Calculated properties

| Compound | Case | Theory | Remark | Cl 2p3/2 BE (vs. E_vac of the adsorbate-free surface, one-point calibration to experiment) [eV] |
|---|---|---|---|---|
| amorphous HfO2 with 6.7 F per nm² | Cl atom (bonded to 2 F, and to O of the surface) of intact adsorbed ClF3, coverage 0.84 per nm² | r2SCAN ΔSCF on r2SCAN+rVV10 geometries | its lab check passed, but had no case like this; one small patch, and a learned potential made the glass; the surface is metastable, as it has a lower form; partly dissociated, with a bond stretched by over 18%; at best metastable, as a reacted form is lower; less sure, as electrons probably drifted into a level that the hole pulls down | 209.68 |
| hydroxylated wurtzite ZnO(0001), with 5.6 bridging OH per nm² | Cl atom (in Cl4Ta; bonded to Ta; Cl-Ta 2.33 Å; one of 2 alike) of reacted TaCl5 (split into Cl4Ta (on O and Zn) and Cl (on Zn)), coverage 0.92 per nm² | PBEsol ΔSCF on r2SCAN+rVV10 geometries | its lab check passed, but had no case like this; the slab has an unscreened polarization field; the slab's own field lowers the top's lines by roughly 0.2 eV against the substrate's; other products may be lower | 201.94 |